We ran MACE-MPA-0 (machine-learned potential) on Fe₅Zr (space group F4̄3m) and found that its formation energy is -0.11 eV per atom.
When I₅Li₃Tl₂ (space group C2/m) is calculated with r²SCAN, the mean electron effective mass is 0.58 electron masses.
We ran OFR2 on PdPt₂ (space group Fmmm) and found that its volume is 14.9 Å³ per atom.
We ran HSE on CuGa₂Ti (space group P4/mmm) and found that its computed band gap is 0.00 eV.